| crystal | space group | case | functional | adsorption energy of CO by HSE06+D4 [eV] |
|---|---|---|---|---|
| CoSiTe | P21/c | (100) surface, slab: large | the study of adsorption in HSE06+D4 (starting from r2SCAN+rVV10's structures) | -2.05 |
| MgTiN2 | R-3m | (10-14) surface, slab: large | the study of adsorption in HSE06+D4 (starting from r2SCAN+rVV10's structures) | -0.46 |